Calculated properties

GW (G₀W₀@HSE06) run on antifluorite magnesium stannide, start: HSE06 finished: calculated band gap Eg = 0.48 eV [measured: band gap = 0.21 eV (antifluorite, 298 K)]
r2SCANh run on RbNaMoO4 (Cc, #9) finished: calculated band gap Eg = 6.14 eV
HSE06+D3 run on TlBiO2 (P4mm, #99) finished: calculated band gap Eg = 1.91 eV
HSE06 run on KInSn2 (I-42d, #122) finished: calculated band gap Eg = 0.53 eV
r2SCAN run on Sc2Be2P (R-3m, #166) finished: calculated band gap Eg = 0.00 eV
r2SCAN+rVV10 run on CsRbO (P21/c, #14) finished: calculated band gap Eg = 2.17 eV
r2SCAN run on Re2Ir3Cu (Amm2, #38) finished: calculated band gap Eg = 0.00 eV
HSE06 run on BaCu2As4 (I4/mmm, #139) finished: calculated band gap Eg = 0.00 eV
HSE06 run on Rb2AgScCl6 (Fm-3m, #225) finished: calculated band gap Eg = 4.82 eV
r2SCAN run on MgIr2Pt2Zn3 (P4/mmm, #123) finished: calculated band gap Eg = 0.00 eV
r2SCAN run on TiMnCo2C (P4/mmm, #123) finished: calculated band gap Eg = 0.00 eV
an optimally tuned hybrid with spin-orbit coupling run on TlAgSe (Pnma, #62) finished: calculated band gap Eg = 0.83 eV